DFT results

compound & symmetry & system & functional & remark & result \\
\hline
Li$_5$Cl$_4$Br & Immm, no. 71 & - & DFT-PBEsol & - & unit cell dimension a 3.638 angstrom; b 5.156 angstrom; c-axis length 18.20 angstrom \\
Ti2CuAl & Cmmm & Zr substituting for Ti, 12.5% Zr & DFT-PBEsol & - & unit cell dimension a 5.355 angstrom; b 7.793 angstrom; c-axis length 2.895 angstrom; avg. dopant–NN distance (12 neighbors) 2.822 angstrom; per-atom volume change ΔV/V$_0$ 2.656 % \\
Ni$_4$As$_3$Se$_5$ & R3, no. 146 & substitutional Mg impurity at the Ni site (MgNi) (next to 3 As and 3 Se), on 1 of 8 sublattice sites & DFT-PBEsol & - & unit cell dimension a 8.311 angstrom; c-axis length 10.15 angstrom; avg. dopant–NN distance (6 neighbors) 2.605 angstrom; per-atom volume change ΔV/V$_0$ 3.960 % \\
CdZnSSe & P3m1, no. 156 & - & DFT-PBE & - & unit cell dimension a 4.105 angstrom; c-axis length 20.45 angstrom \\
monoclinic hafnium oxide & P2$_1$/c, no. 14 & substitutional Zr impurity at the Hf site (ZrHf), 25% Zr substitution & DFT-PBEsol & - & unit cell dimension a 5.091 angstrom; b 5.172 angstrom; c-axis length 5.258 angstrom; avg. dopant–NN distance (7 neighbors) 2.149 angstrom; per-atom volume change ΔV/V$_0$ 0.785 % \\
platinum & - & (111) thin film, roughly 14 angstroms thick & DFT-PBEsol & - & unit cell dimension a 2.767 angstrom; mean nearest-neighbour (NN) spacing 2.762 angstrom; height difference Δz between the highest and lowest atoms 11.30 angstrom \\
Al$_8$Se$_7$S & Cm, no. 8 & - & PBE+D3(BJ) & - & unit cell dimension a 33.06 angstrom; b 3.708 angstrom; c-axis length 6.422 angstrom \\
Nb$_3$Mo$_4$ & C2/m, no. 12 & - & DFT-PBE & - & unit cell dimension a 10.23 angstrom; b 3.208 angstrom; c-axis length 7.178 angstrom; mass density 9.430 g/cm^3; mean nearest-neighbour (NN) spacing 2.756 angstrom; conventional unit cell angle β 97.87 ° \\
Cd$_3$Hg$_2$S$_3$Se$_2$ & R3m, no. 160 & substitutional P impurity at the S site (PS) (next to 4 Cd), on 1 of 12 sublattice sites & DFT-PBE & - & unit cell dimension a 4.275 angstrom; c-axis length 52.71 angstrom; avg. dopant–NN distance (4 neighbors) 2.522 angstrom; per-atom volume change ΔV/V$_0$ -0.051 % \\
Ta & Im-3m & Au substituting for Ta, 1 in 32 & DFT-PBEsol & - & unit cell dimension a 3.277 angstrom; avg. dopant–NN distance (8 neighbors) 2.864 angstrom; per-atom volume change ΔV/V$_0$ -0.264 % \\
coesite (silica) & C2/c, no. 15 & substitutional Ag impurity at the Si site (AgSi) (site 1 of 2), on 1 of 8 sublattice sites & DFT (r2SCAN) & - & unit cell dimension a 7.176 angstrom; b 12.35 angstrom; c-axis length 7.145 angstrom; avg. dopant–NN distance (4 neighbors) 2.028 angstrom; per-atom volume change ΔV/V$_0$ 0.538 % \\
CaMg$_3$H$_8$ & Immm, no. 71 & substitutional Ga impurity at the Mg site (GaMg) (site 1 of 2), on 1 of 6 sublattice sites & DFT (r2SCAN) & - & unit cell dimension a 6.200 angstrom; b 6.492 angstrom; c-axis length 6.709 angstrom; avg. dopant–NN distance (6 neighbors) 1.881 angstrom; per-atom volume change ΔV/V$_0$ -0.486 % \\
vacancy-ordered double perovskite cesium hexachlorostannate & - & substitutional Sc impurity at the Sn site (ScSn), on 1 of 4 sublattice sites & DFT (r2SCAN) & - & unit cell dimension a 10.46 angstrom; avg. dopant–NN distance (6 neighbors) 2.484 angstrom; per-atom volume change ΔV/V$_0$ -0.508 % \\
NaZrAl4 & Pm & - & DFT-PBEsol & - & unit cell dimension a 5.103 angstrom; b 2.973 angstrom; c-axis length 7.704 angstrom \\
Ge$_7$Si$_5$ & Cm, no. 8 & - & DFT-PBEsol & - & unit cell dimension a 13.08 angstrom; b 3.950 angstrom; c-axis length 11.14 angstrom \\
W$_3$MoSe$_8$ & Imm2, no. 44 & substitutional Cr impurity at the W site (CrW) (site 2 of 2), on 1 of 6 sublattice sites & rVV10 & doubtful & unit cell dimension a 3.345 angstrom; b 26.25 angstrom; c-axis length 5.794 angstrom; avg. dopant–NN distance (6 neighbors) 2.500 angstrom; per-atom volume change ΔV/V$_0$ -0.795 % \\